Formula	Space group	System	Method	Remark	Result
CoNi₃Pt₄	C2/m, No. 12	Ni_Pt× defect (next to 6 Ni and 6 Pt), 24-atom cell	HSEsol	-	DOS within ~0.4 eV of EF 0.300 states/eV per atom; spin polarisation in the vicinity of the Fermi level -11.12 %; total magnetic moment per cell 18.38 Bohr magnetons; maximum atom-resolved spin moment 2.229 Bohr magnetons
AuCaZn₃	C2/c, No. 15	V_Au× defect, 30-atom cell	r2SCAN+SOC	-	DOS within ~0.4 eV of EF 0.427 states/eV per atom
Ag₃Ba₄Ga	Pmm2, No. 25	V_Ba× defect (next to 5 Ag and 2 Ga), 32-atom cell	HSE06 hybrid DFT	-	DOS within ~0.4 eV of EF 0.661 states/eV per atom
Ca₂Cu₃Ga₄Zn	P4̄m2, No. 115	Ge_Ga defect (site 3 of 3), 1 in 16	DFT (PBEsol)	-	DOS within ~0.4 eV of EF 0.410 states/eV per atom
CrHf₂Rh	P4/mmm, No. 123	-	r2SCAN+rVV10	-	DOS within ~0.4 eV of EF 0.583 states/eV per atom; spin polarisation in the vicinity of the Fermi level -52.33 %; maximum atom-resolved spin moment 1.695 Bohr magnetons
Ti6RuCu5	Cmm2	-	r2SCAN meta-GGA	-	DOS within ~0.4 eV of EF 0.745 states/eV per atom
CuIrMg₂O₆	R3, No. 146	V_Cu× defect, 40-atom cell	PBEsol+U	-	DOS within ~0.4 eV of EF 0.601 states/eV per atom
CO₃Ti₄	Pm3̄m, No. 221	-	r2SCAN meta-GGA	-	DOS within ~0.4 eV of EF 0.567 states/eV per atom
GeRu₈Si₇	P4/mmm, No. 123	-	HSE06 hybrid DFT	-	DOS within ~0.4 eV of EF 0.122 states/eV per atom
AsGa₃InSb₃	Cm, No. 8	-	r2SCAN+SOC	-	DOS within ~0.4 eV of EF 0.380 states/eV per atom
L12 Fe3Ga	Pm-3m	Hg substituting for Ga, 12.5% Hg	HSE06 hybrid DFT	doubtful: the cells may be in different spin or electronic states, so their differences needn't come from the stated change	DOS within ~0.4 eV of EF 0.453 states/eV per atom; spin polarisation in the vicinity of the Fermi level -40.49 %; total magnetic moment per cell 69.67 Bohr magnetons; maximum atom-resolved spin moment 3.123 Bohr magnetons
Ba2Mg4Sn3Sb	P-4m2	Ge substituting for Sb, 1 in 4	DFT (PBEsol)	doubtful	DOS within ~0.4 eV of EF 0.254 states/eV per atom
MgLaZnIn2	I-4m2	Ag substituting for In, 1 in 10	DFT (PBEsol)	-	DOS within ~0.4 eV of EF 0.433 states/eV per atom
Sn₄Zr₅	P6₃/mcm, No. 193	Pb_Sn defect (8-fold site), 6.25% Pb	HSE06 hybrid DFT	-	DOS within ~0.4 eV of EF 0.442 states/eV per atom
PtS₂SnTe₂	P3m1, No. 156	Ga_Sn defect, 25% Ga	r2SCAN-L	-	DOS within ~0.4 eV of EF 0.214 states/eV per atom
Pt₂SnSr₅	I4/mcm, No. 140	Ca_Sr defect (3-fold site), 10% Ca	HSE06 hybrid DFT	-	DOS within ~0.4 eV of EF 0.459 states/eV per atom
Ag₂Al₉Ti	P4/mmm, No. 123	V_Al× defect (site 1 of 4), 48-atom cell	r2SCAN+D3(BJ)	-	DOS within ~0.4 eV of EF 0.376 states/eV per atom
Ga₃Ge₂RuSc₃	P31m, No. 157	Ga_Ge× defect, 54-atom cell	HISS	-	DOS within ~0.4 eV of EF 0.177 states/eV per atom
T′-phase CuLa₂O₄	-	Sc_La defect, 1 in 10	DFT (PBEsol)	-	DOS within ~0.4 eV of EF 0.206 states/eV per atom
Pd4Zn2SnGe	P4/mmm	Li substituting for Zn (8-fold site), 1 in 8	DFT (PBEsol)	-	DOS within ~0.4 eV of EF 0.396 states/eV per atom
rhombohedral LaNiO₃	-	Fe_Ni defect, 1 in 8	HSE06 hybrid DFT	doubtful: the cells may differ in a second way, such as a distortion that only some of them made, so their differences needn't come from the stated change	DOS within ~0.4 eV of EF 0.056 states/eV per atom; maximum atom-resolved spin moment 3.865 Bohr magnetons
AlPt₃	I4/mcm, No. 140	Ni_Al defect, 12.5% Ni	AM05+SOC	-	DOS within ~0.4 eV of EF 0.803 states/eV per atom
C₄Ge₃Si₆Sn	P1, No. 1	-	r2SCAN meta-GGA	-	DOS within ~0.4 eV of EF 0.131 states/eV per atom
CSi₆	R3m, No. 160	Siᵢ× defect, 42-atom cell	HISS	-	DOS within ~0.4 eV of EF 0.044 states/eV per atom
AlGaPd₄S₆	P1, No. 1	-	r2SCAN-L	-	DOS within ~0.4 eV of EF 0.323 states/eV per atom
C₂Ge₃	Imm2, No. 44	-	r2SCAN meta-GGA	-	DOS within ~0.4 eV of EF 0.050 states/eV per atom
C₄Ge₃Si₃	Imm2, No. 44	In_Ge defect (site 1 of 3), 1 in 15	DFT-LDA	-	DOS within ~0.4 eV of EF 0.115 states/eV per atom
In₁₁Sr₃	C2/m, No. 12	-	vdW-DF-cx	-	DOS within ~0.4 eV of EF 0.380 states/eV per atom
TiCu9In2	R-3m	Ge substituting for In, 1 in 8	HISS	-	DOS within ~0.4 eV of EF 0.342 states/eV per atom
CuNb₂Sn	P4/mmm, No. 123	V_Sn× defect, 32-atom cell	DFT (PBEsol)	-	DOS within ~0.4 eV of EF 0.601 states/eV per atom
B₄NiZr	Cmmm, No. 65	-	DFT (PBEsol)	-	DOS within ~0.4 eV of EF 0.299 states/eV per atom; isotropic shear modulus μ (Hill approximation) 167.2 GPa; Hill-averaged Young's modulus 411.6 GPa; Voigt-Reuss-Hill Poisson ratio ν_VRH 0.231; longitudinal sound velocity vl (polycrystalline) 8.827 km/s; polycrystalline shear wave velocity 5.224 km/s
N₂SiSnTi₄	P6̄m2, No. 187	C_N defect, 1 in 8	DFT (PBEsol)	-	DOS within ~0.4 eV of EF 0.541 states/eV per atom